formula; system; theory; remark; result
wurtzite zinc oxide; molybdenum substitutional on zinc (Mo_Zn), charge +3, spin 1/2, about Cs symmetry, nucleus: O with 4 Zn at 1.94 to 1.98 Å, 4.02 Å from the atom with the most spin, mean of 2 alike; r²SCAN on HSE06 geometries; the sign means little, as η is near 1; nuclear quadrupole coupling constant of ¹⁷O -0.32 MHz
non-crystalline Ga-Zn oxide of metal composition Ga:Zn = 1:1; "O atom (bonded to 3 Ga; 2.60 Å from the defect) at an O vacancy holding two H (charge +2; as one H on metal and a hydroxyl; the missing O was bonded to 2 Ga and 1 Zn; nearest metals Ga at 1.7 Å, Ga at 1.9 Å, Zn at 2.3 Å, Zn at 2.7 Å and Ga at 3.4 Å)"; r2SCAN meta-GGA; "such values missed their lab check; a learned potential made the glass"; "¹⁷O QCC (C_Q) 4.47 MHz; electric field gradient asymmetry parameter 0.42"
individual Si atom on the (0001) surface of Hf; -; RPBE; "the same calculation in r2SCAN+rVV10 missed its lab check on barriers; the slab's magnetism may be an artefact"; E_a for hopping along the fast-diffusion direction 0.257 eV
H2O adsorbed on Ru(0001) precovered with 3.1 Me-amd per nm²; 1.59 nm² cell, Me-amd: N,N'-dimethylacetamidinate; rev-vdW-DF2; -; "shortest O-Ru distance (adsorbate O, surface Ru) 2.38 Å; d_max(O-H) within the adsorbate 1.00 Å"
sapphire (alumina); magnesium-germanium pair (Mg_Al–Ge_Al), charge +1, spin 1/2, about C1 symmetry, nucleus: Mg with 6 O at 1.93 to 2.11 Å, part of the defect, 2.01 Å from the atom with the most spin; HSE06 hybrid DFT; HSE06, which gave the structure, may spread the hole too far; "Voronoi atomic spin population ρ 0.001 electrons; s contribution to the site's PAW-sphere spin magnetisation -0.001 electrons; N_d↑ − N_d↓ in the atom's PAW sphere 0.001 electrons"
gas-phase dissociation Sc(NMe2)3⁺ → Sc(NMe2)2 + NMe2⁺ (rearranged); -; ωB97M-V//ωB97X-D3(BJ); not checked against measurements; energy of dissociation at 0 K 2.47 eV
adsorbed HCOOH on the rhodium (111) surface already bearing 1.9 methylcyclopentadienyl groups per square nanometer; cell cross-section 1.57 nm^2; r²SCAN+rVV10//rev-vdW-DF2; "the same calculation in rev-vdW-DF2 missed its lab check on clean surfaces; the slab's lower magnetic state isn't used"; E_ad (negative = bound) -0.80 eV
an antiparallel bilayer of GaSe-type InS in AbbA AccA stacking; sites lettered from the bottom, anions in capitals; DFT-LDA; not checked against measurements; "total energy relative to AbbA BaaB stacking 72.32 meV per unit cell; interlayer spacing d (between the facing atomic planes) 3.600 Å"